Task: estimate the isotropic Eliashberg theory in r2SCAN result for Pd3B2 (R-3c) (spin-orbit: if heavy).
Answer: Tc (isotropic Migdal–Eliashberg) 0.0 K